clean W(110), ordered monolayer of the alkyne C12H5F17 (R-C≡CH → RCC* + ½ H2, R = 1H,1H,2H,2H-perfluorodecyl), coverage 3.54 molecules nm⁻², 1 per surface cell
functional: rev-vdW-DF2
remark: not checked against measurements
reaction energy per molecule relative to the uncoated surface and gas-phase molecules (negative = favorable): -4.58 eV
areal reaction energy ΔE/A (uncoated surface and gas as reference, ΔE < 0 favorable): -16.2 eV/nm²
work function of the bare surface: 5.07 eV